Simulation summary

crystal  symmetry  method  result
Bi₂CoSnO₆  P2₁/c, No. 14  r2SCAN+U+rVV10  E_f -1.50 eV per atom
CuAl₃O₆  P3̄m1, No. 164  r2SCAN  average volume per atom 9.2 Å3/atom
Fe₆CoPt₂ (109) surface  I4/mmm, No. 139  r2SCAN  workfunction 4.79 eV
Cr₃SiTe₃  R3̄m, No. 166  r2SCAN, by a search for non-collinear orders  total magnetization from a noncollinear calculation 0.00 μB per formula unit